Q: What does PBE+D3(BJ) give for an ultrathin sheet of TaMoSe<sub>4</sub> [C2/m] (1-layer-thick film)?
A: The density of states within about 0.2 eV of the Fermi energy is 0.613 states/eV per atom.